DFT results

Crystal; Symmetry; System; Functional; Calculated bandgap energy [eV]
SrAg2GaSn intermetallic; Imm2, No. 44; (010) facet, film 9.0 angstroms in thickness; hybrid DFT (HSE06); 0.0
Mg4RhAu2Ag; R-3m; (11-20) surface, 11.3 Å film; DFT (r2SCAN); 0.0
W2Mo intermetallic; I4/mmm, No. 139; -; DFT-PBEsol; 0.0
Mn3Co2; C2/c; -; hybrid DFT (HSE06); 0.0